Compound, Space group, Functional, Result
trigonal CaPbCdCl₆, P3̄1c, r2SCAN+rVV10, electron density-of-states effective mass 1.7 m0; N_c at 300 K 5.8e+19 cm^-3; energy separation to the next conduction band 0.49 eV; m_h* 1.4 m0; hole DOS mass m_dh 2.2 m0; N_v at 300 K 8.4e+19 cm^-3
Tl6BrCl5, C2/m, r2SCAN+rVV10, m_h* at 3° from [101̄] 0.45 m0; effective mass of holes in the b direction 0.47 m0; m_h* at 3° from [101] 0.49 m0